formula & case & functional & remark & E_b = [n E_adatom/slab − E_cluster/slab − (n − 1) E_slab]/n [eV] & single-atom removal energy, referenced to an isolated adatom on the surface [eV] \\
\hline
a 3-atom Cu cluster on Si(100)-(2×1), with one OH and one H on each dimer, and every OH on the same side of the row & lowest form found, unreacted with the surface & r2SCAN+rVV10 & this method missed its lab check; an atom lies within the surface; includes the cost of raising sunken adatoms to the surface; rests on an intact structure that is metastable against reacting with the surface; the flat form isn't level & 0.36 & 0.59 \\